Calculated properties

crystal, system, theory, remark, "log₁₀ of the equilibrium fractional surface coverage of the undissociated molecule at 250 °C, reactions excluded"
aminated m-HfO2(001) (3.8 μ-NH2 and 3.8 μ-OH per nm²), "RuO4 adsorbed, 1.06 nm² surface unit cell, gas-phase pressure of 10 Pa", transition-state theory on rev-vdW-DF2//r²SCAN+rVV10, not checked against measurements; includes a rearrangement of the surface; the slab has a lower form, -7.5